First-principles data

α-cristobalite SiO2(101) with 4.9 single silanols per nm², reaction Mg-O-H* + SiH3(NiPr2) → Mg-O-SiH3* + HNiPr2 (next cycle's ligand exchange; following O-H* + MgCp2 → O-Mg(C5H5)* + CpH and then O-Mg(C5H5)* + H2O → O-Mg(OH)* + CpH; the grafted Mg is bonded to two O and one OH of the surface), 1.63 nm² cell by rev-vdW-DF2//r2SCAN+rVV10 (remark: r2SCAN+rVV10 missed its lab check on barriers; a higher saddle may lie on the way; the reference surface relaxed to a lower form; the starting fragment isn't quite the equation's; the surface rearranged as it relaxed) → E(TS) − E(adsorbed reactants) 0.52 eV, ΔETS (vs. separated reactants) -0.54 eV, barrier for the reverse step from an intermediate 0.19 eV